GeCl4 (solid), P21/c molecular crystal with 4 formula units in the primitive unit cell by PBE0-D4//rev-vdW-DF2 (remark: the same calculation in rev-vdW-DF2 missed its lab check on differences between like compounds; melting and decomposition are ignored) → log10 of the vapor pressure in Pa (-100 °C) -2.1, log10 of the vapor pressure in Pa (-50 °C) 1.3, log10 of the vapor pressure in Pa (0 °C) 3.5, log10 of the vapor pressure in Pa (25 °C) 4.3, sublimation temperature at a vapor pressure of 1 Torr 239 K
Ga(CH3COCHCOCH3)3 in solid form, hypothetical molecular crystal built by substitution into the Al analogue's structure, P21/c, 4 f.u. per primitive cell by r²SCAN-D4//rev-vdW-DF2 (remark: the same calculation in rev-vdW-DF2 missed its lab check on differences between like compounds; melting and decomposition are ignored; this method overstates metal-organics' vapor pressures, on average over tenfold; a very soft mode may overstate the entropy and pressure) → log10 of the vapor pressure in Pa (25 °C) -2.1, log10 of the vapor pressure in Pa (75 °C) 1.2, log10 of the vapor pressure in Pa (125 °C) 3.6, log10 of the vapor pressure in Pa (175 °C) 5.5, sublimation temperature at a vapor pressure of 1 Torr 366 K
solid Pd(C8H8NO)2 (C8H8NO has SMILES CC([O-])=Cc1ccccn1), molecular crystal, space group P21/c, 2 formula units per primitive cell by rev-vdW-DF2 (remark: this method missed its lab check on differences between like compounds; melting and decomposition are ignored; this method overstates metal-organics' vapor pressures, on average over tenfold; this functional's sublimation energies depend on the pseudopotentials) → log10 of the vapor pressure in Pa (25 °C) -7.3, log10 of the vapor pressure in Pa (150 °C) 0.2, log10 of the vapor pressure in Pa (200 °C) 2.0, log10 of the vapor pressure in Pa (250 °C) 3.5, sublimation temperature at a vapor pressure of 1 Torr 475 K
solid Cu(C7H11N2)2 (C7H11N2 has SMILES CC([NH-])=CC1=NCCC1), molecular crystal, space group P-1, 2 formula units per primitive cell by rev-vdW-DF2 (remark: this method missed its lab check on differences between like compounds; melting and decomposition are ignored; this method overstates metal-organics' vapor pressures, on average over tenfold; this functional's sublimation energies depend on the pseudopotentials) → log10 of the vapor pressure in Pa (25 °C) -5.9, log10 of the vapor pressure in Pa (125 °C) 0.2, log10 of the vapor pressure in Pa (175 °C) 2.2, log10 of the vapor pressure in Pa (225 °C) 3.8, sublimation temperature at a vapor pressure of 1 Torr 447 K
solid Ni(C4H11NO)(acac)2 (C4H11NO has SMILES CN(C)CCO), P-1 molecular crystal with 2 formula units in the primitive unit cell by rev-vdW-DF2 (remark: this method missed its lab check on differences between like compounds; melting and decomposition are ignored; this method overstates metal-organics' vapor pressures, on average over tenfold; this functional's sublimation energies depend on the pseudopotentials) → log10 of the vapor pressure in Pa (25 °C) -6.3, log10 of the vapor pressure in Pa (125 °C) 0.1, log10 of the vapor pressure in Pa (175 °C) 2.3, log10 of the vapor pressure in Pa (225 °C) 3.9, sublimation temperature at a vapor pressure of 1 Torr 445 K
solid Zr2(C8H13O3)2(OiPr)6 (C8H13O3 has SMILES CC([O-])=CC(=O)OC(C)(C)C), molecular crystal, space group P-1, 2 formula units per primitive cell by r²SCAN-D4//rev-vdW-DF2 (remark: the same calculation in rev-vdW-DF2 missed its lab check on differences between like compounds; melting and decomposition are ignored; this method overstates metal-organics' vapor pressures, on average over tenfold; a very soft mode may overstate the entropy and pressure) → log10 of the vapor pressure in Pa (25 °C) -4.6, log10 of the vapor pressure in Pa (125 °C) 2.2, log10 of the vapor pressure in Pa (175 °C) 4.4, log10 of the vapor pressure in Pa (225 °C) 6.2, sublimation temperature at a vapor pressure of 1 Torr 397 K
solid In(C9H19N)(C3HF6O)3 (C9H19N has SMILES CC1(C)CCCC(C)(C)N1, C3HF6O has SMILES [O-]C(C(F)(F)F)C(F)(F)F), P21/c molecular crystal with 4 formula units in the primitive unit cell by PBE0-D4//rev-vdW-DF2 (remark: the same calculation in rev-vdW-DF2 missed its lab check on differences between like compounds; melting and decomposition are ignored; this method overstates metal-organics' vapor pressures, on average over tenfold; a very soft mode may overstate the entropy and pressure) → log10 of the vapor pressure in Pa (25 °C) 0.1, log10 of the vapor pressure in Pa (75 °C) 2.9, log10 of the vapor pressure in Pa (125 °C) 5.0, log10 of the vapor pressure in Pa (175 °C) 6.6, sublimation temperature at a vapor pressure of 1 Torr 333 K
solid Ru(C5H4Me)2, hypothetical molecular crystal built by substitution into the Fe analogue's structure, P21/c, 4 f.u. per primitive cell by rev-vdW-DF2 (remark: this method missed its lab check on differences between like compounds; melting and decomposition are ignored; this method overstates metal-organics' vapor pressures, on average over tenfold; this functional's sublimation energies depend on the pseudopotentials) → log10 of the vapor pressure in Pa (25 °C) -0.2, log10 of the vapor pressure in Pa (75 °C) 2.0, log10 of the vapor pressure in Pa (125 °C) 3.7, sublimation temperature at a vapor pressure of 1 Torr 350 K
solid C8H12Si (SMILES C=C[Si](C=C)(C=C)C=C), molecular crystal, space group Pbca, Z = 8 by rev-vdW-DF2 (remark: this method missed its lab check on differences between like compounds; melting and decomposition are ignored; this functional's sublimation energies depend on the pseudopotentials) → log10 of the vapor pressure in Pa (-75 °C) -1.4, log10 of the vapor pressure in Pa (-25 °C) 2.1, log10 of the vapor pressure in Pa (25 °C) 4.4, sublimation temperature at a vapor pressure of 1 Torr 248 K
solid Co(C7H10N2)2(C8H5F3NO)2 (C7H10N2 has SMILES CN(C)c1ccncc1, C8H5F3NO has SMILES [O-]C(=Cc1ccccn1)C(F)(F)F), molecular solid, P-1, 1 f.u. per primitive cell by rev-vdW-DF2 (remark: this method missed its lab check on differences between like compounds; melting and decomposition are ignored; this method overstates metal-organics' vapor pressures, on average over tenfold; a free molecule has an imaginary mode; a very soft mode may overstate the entropy and pressure; this functional's sublimation energies depend on the pseudopotentials) → log10 of the vapor pressure in Pa (25 °C) -17.3, log10 of the vapor pressure in Pa (275 °C) 0.4, log10 of the vapor pressure in Pa (325 °C) 2.2, log10 of the vapor pressure in Pa (375 °C) 3.6, sublimation temperature at a vapor pressure of 1 Torr 596 K
solid Pd(C9H12F6NO2)2 (C9H12F6NO2 has SMILES COCCN=C(C)CC([O-])(C(F)(F)F)C(F)(F)F), molecular crystal, space group P-1, 1 formula unit per primitive cell by rev-vdW-DF2 (remark: this method missed its lab check on differences between like compounds; melting and decomposition are ignored; this method overstates metal-organics' vapor pressures, on average over tenfold; this functional's sublimation energies depend on the pseudopotentials) → log10 of the vapor pressure in Pa (25 °C) -8.4, log10 of the vapor pressure in Pa (175 °C) 0.7, log10 of the vapor pressure in Pa (225 °C) 2.5, log10 of the vapor pressure in Pa (275 °C) 4.0, sublimation temperature at a vapor pressure of 1 Torr 486 K
solid Ga2(C12H18N2O2)(Me)4 (C12H18N2O2 has SMILES CC([O-])=CC(C)=NCCN=C(C)C=C(C)[O-]), hypothetical molecular crystal isostructural with the Al analogue, space group P-1, 1 f.u. per primitive cell by PBE0-D4//rev-vdW-DF2 (remark: the same calculation in rev-vdW-DF2 missed its lab check on differences between like compounds; melting and decomposition are ignored; this method overstates metal-organics' vapor pressures, on average over tenfold) → log10 of the vapor pressure in Pa (25 °C) -5.1, log10 of the vapor pressure in Pa (125 °C) 0.9, log10 of the vapor pressure in Pa (175 °C) 2.9, log10 of the vapor pressure in Pa (225 °C) 4.4, sublimation temperature at a vapor pressure of 1 Torr 428 K
solid Sn(C10H22Se2)Cl4 (C10H22Se2 has SMILES CCCC[Se]CC[Se]CCCC), C2/c molecular crystal with 2 formula units in the primitive unit cell by r²SCAN+rVV10//rev-vdW-DF2 (remark: the same calculation in rev-vdW-DF2 missed its lab check on differences between like compounds; melting and decomposition are ignored) → log10 of the vapor pressure in Pa (25 °C) -13.4, log10 of the vapor pressure in Pa (250 °C) 0.2, log10 of the vapor pressure in Pa (300 °C) 1.8, log10 of the vapor pressure in Pa (350 °C) 3.1, sublimation temperature at a vapor pressure of 1 Torr 585 K
solid Gd(iPr-guan)3, molecular crystal, space group P-1, 2 formula units per primitive cell by PBE0-D4//rev-vdW-DF2 (remark: the same calculation in rev-vdW-DF2 missed its lab check on differences between like compounds; melting and decomposition are ignored; this method overstates metal-organics' vapor pressures, on average over tenfold) → log10 of the vapor pressure in Pa (25 °C) -1.8, log10 of the vapor pressure in Pa (150 °C) 4.2, log10 of the vapor pressure in Pa (200 °C) 5.7, log10 of the vapor pressure in Pa (250 °C) 6.9, sublimation temperature at a vapor pressure of 1 Torr 369 K
solid Co(C14H24N2)(C5H5) (C14H24N2 has SMILES C(C=NC1CCCCC1)=NC1CCCCC1), P-1 molecular crystal with 2 formula units in the primitive unit cell by r²SCAN-D4//rev-vdW-DF2 (remark: the same calculation in rev-vdW-DF2 missed its lab check on differences between like compounds; melting and decomposition are ignored; this method overstates metal-organics' vapor pressures, on average over tenfold) → log10 of the vapor pressure in Pa (25 °C) -3.4, log10 of the vapor pressure in Pa (150 °C) 2.6, log10 of the vapor pressure in Pa (200 °C) 4.2, log10 of the vapor pressure in Pa (250 °C) 5.4, sublimation temperature at a vapor pressure of 1 Torr 408 K
Nb2I10 (solid), molecular solid, P-1, 1 f.u. per primitive cell by PBE0-D4//rev-vdW-DF2 (remark: the same calculation in rev-vdW-DF2 missed its lab check on differences between like compounds; melting and decomposition are ignored; the crystal's vibrations may need more k-points) → log10 of the vapor pressure in Pa (25 °C) -9.6, log10 of the vapor pressure in Pa (225 °C) 0.4, log10 of the vapor pressure in Pa (275 °C) 1.7, log10 of the vapor pressure in Pa (325 °C) 2.8, sublimation temperature at a vapor pressure of 1 Torr 567 K